Simulation summary

formula; system; functional; remark; core-level Hf 4f7/2 binding energy (from the vacuum level of the adsorbate-free surface, calibrated to one measured line) [eV]
amorphous HfO2 surface with F at an areal density of 6.7 atoms/nm²; "surface Hf atom (bonded to 3 O and 3 F, and to Cl of the adsorbate; 2.7 Å below the adsorbate-free surface's top heavy atom) beside reacted Si2Cl6 (split into Cl5FSi2 (with F from the slab, on Hf) and Cl (on Hf)), adsorbed at an areal density of 0.84/nm²"; PBEsol ΔSCF on r2SCAN+rVV10 geometries; "its lab check passed, but had no case like this; one small patch, and a learned potential made the glass; the surface is metastable, as it has a lower form; its calibration, in a metal, may not carry over; other products may be lower; less sure for a transition metal in a compound"; 22.34